Computed values

formula  symmetry  case  method  remark  result
ordered Hf0.5Zr0.5O2  Pc, No. 7  defect pair of Sr at the Hf position and an O vacancy (SrHf–VO), polar orthorhombic phase, Hf and Zr in alternate (001) planes, charge -2, on the O site with 2 Hf at 2.04 to 2.13 Å and 1 Zr at 2.17 Å  DFT (r2SCAN)  such values missed their lab check  initial-state O 1s ΔBE referenced to the defect-free host (1 atom, distance to defect center 3.1 Å, algebraic minimum over 2 nonequivalent sites at that distance) -0.76 eV; initial-state O 1s core-level shift (CLS, binding-energy scale) from pristine bulk for one atom in the shell 3.1 Å from the defect center, higher in value of the shell's 2 site classes -0.31 eV; O 1s initial-state CLS (binding-energy scale, perfect-crystal reference) of one atom at a distance of 3.3 Å from the defect centre -0.31 eV; initial-state O 1s ΔBE referenced to the defect-free host (1 atom, distance to defect center 3.4 Å, algebraic minimum over 2 nonequivalent sites at that distance) -0.65 eV; average initial-state O 1s core-level shift (CLS, binding-energy scale) from pristine bulk for 2 atoms in the shell 3.4 Å from the defect center, higher in value of the shell's 2 environments -0.16 eV; O 1s initial-state CLS (binding-energy scale, perfect-crystal reference) of one atom at a distance of 3.7 Å from the defect centre -0.24 eV
baddeleyite-type hafnium(IV) oxide  -  defect pair of C at the O position and In at the Hf position (CO–InHf), charge +3, on the O site with 3 Hf at 2.04 to 2.14 Å  DFT (r2SCAN)  such values missed their lab check  O 1s initial-state CLS (binding-energy scale, perfect-crystal reference) of one atom at a distance of 2.9 Å from the defect centre 0.21 eV; O 1s initial-state CLS (binding-energy scale, perfect-crystal reference) of one atom at a distance of 3.2 Å from the defect centre 0.64 eV; O 1s initial-state CLS (binding-energy scale, perfect-crystal reference) of one atom at a distance of 3.4 Å from the defect centre 0.79 eV; O 1s initial-state CLS (binding-energy scale, perfect-crystal reference) of one atom at a distance of 3.5 Å from the defect centre 1.17 eV; O 1s initial-state CLS (binding-energy scale, perfect-crystal reference) of one atom at a distance of 3.7 Å from the defect centre 0.53 eV; O 1s initial-state CLS (binding-energy scale, perfect-crystal reference) of one atom at a distance of 5.4 Å from the defect centre 0.95 eV